First-principles data

* LaYS2 (R-3m), (11-20) surface, 3.9 Å film: r²SCAN+SOC calculated band gap 0.00 eV